* As₂C₂Nb₅Ti (Amm2, #38): PET-MAD-S 1.6 (machine-learned potential) formation energy -0.8 eV per atom
* AsPd₃Se (C2/m, #12): r2SCAN density of states within about 0.2 eV of the Fermi level 0.556 states/eV per atom, shear modulus (Hill average) 22.64 GPa, Young's modulus (Hill average) 62.85 GPa, Poisson's ratio (Hill average) 0.388, longitudinal speed of sound in a polycrystal 3.756 km/s, transverse speed of sound in a polycrystal 1.606 km/s
* (101̄0) Cu₃Zr surface (P6₃/mmc, #194), 9.7 Å film: HISS (remark: doubtful: it includes the strain energy of another functional's geometry) surface energy 1.5 J/m²
* (110) CoIrScSn surface (F4̄3m, #216), 6.7 Å film: PBEsol surface energy 1.6 J/m²
* Co₃FeTi₁₂ (C2/m, #12): PBEsol density of states within about 0.4 eV of the Fermi level 1.194 states/eV per atom, energy of mixing from Ti3Fe and Ti3Co in the Immm structure 2.093 meV/atom
* LaY4Al5 (P4/mmm), (101) surface, 10.6 Å film: r2SCAN work function 3.4 eV
* CdCl₆Rb₄ (R3̄c, #167), Na on the Rb site (8-fold site), 1 in 16: PBEsol substitution energy 0.8 eV
* skippenite (Bi₂Se₂Te) (R3̄m, #166), O on the Se site, 1 in 14: HSE06+D3(BJ) substitution energy -0.4 eV
* Al₆AsN₅ (R3, #146), Si on the As site, 1 in 4: PBEsol net spin moment of the cell 1 μB, largest spin moment on one atom 0.213 μB
* (100) ordered In₀.₅Al₀.₅N surface (Pna2₁, #33), 8.6 Å film: r2SCAN computed band gap 1.3 eV [measured: In0.5Al0.5N (alloy, wurtzite, P63mc): optical gap 2.56 eV (film, sputtered on sapphire, degenerate n-type 10^20-10^21 cm-3, Burstein-Moss shifted)]
* Ga₈S₄Se₃Te (Pm, #6), neutral Ga on the Se site (site 2 of 3), 32-atom cell, from the pure elements: HSE06+D3(BJ) (remark: doubtful: it includes the strain energy of another functional's geometry) formation energy 3.5 eV
* Co₂Ga₂Sn (P3̄m1, #164), neutral missing Ga atom, 30-atom cell: HISS density of states within about 0.4 eV of the Fermi level 0.173 states/eV per atom, spin polarisation near the Fermi level 7.63 %
* CoMo₂NiTi₄ (I4/mmm, #139): LDA (remark: doubtful: it includes the strain energy of another functional's geometry) energy of mixing from Ti2MoNi and Ti2MoCo in the P4/mmm structure -4.468 meV/atom
* Ca5Ag4Zn (P4/mmm): r2SCAN density of states within about 0.2 eV of the Fermi level 0.708 states/eV per atom
* wurtz-stannite Cu₂MgS₄Si, Ti on the Cu site, 1 in 8: PBEsol substitution energy 1.1 eV
* (112̄0) ordered GaP₀.₅Sb₀.₅ surface (P3m1, #156), 10.2 Å film: SCAN+rVV10 (remark: doubtful: it includes the strain energy of another functional's geometry) surface energy 0.6 J/m²
* CaGa₂Mg (Fm3̄m, #225), Zn on the Mg site, 1 in 8: HSE06 (remark: doubtful: it includes the strain energy of another functional's geometry) substitution energy 0.5 eV
* S₅Se₅Sn₄Ta (Cm, #8), sheet, 2 layers: rVV10 density of states within about 0.2 eV of the Fermi level 0.138 states/eV per atom
* S₃Sb₂ (P2₁/c, #14), sheet, 1 layer: HSE06+D3 electron affinity 3.2 eV
* Al₂Au₃ (Pnma, #62): PET-OMat-S (machine-learned potential) volume 18 Å³ per atom
* InGaAs2 (P-4m2), (100) surface, 14.5 Å film: HISS computed band gap 1.4 eV [measured: Ga0.5In0.5As (alloy, F-43m): band gap 0.72 eV (polycrystal, 300 K, direct, n = 5e16 to 2.5e18 cm-3, photoconductivity)]
* BaO₈P₂Si (C2/m, #12), As on the P site, 1 in 8: PBEsol (remark: doubtful: the cell isn't fully relaxed) substitution energy 4.1 eV
* B-type O₃Sc₂ (C2/m, #12), P on the O site (site 3 of 5), 1 in 27: AK13 net spin moment of the cell 0.999 μB, largest spin moment on one atom 0.355 μB
* (010) ordered Mg₀.₅Zn₀.₅Se surface (Pmc2₁, #26), 21.3 Å film: HSEsol computed band gap 2.9 eV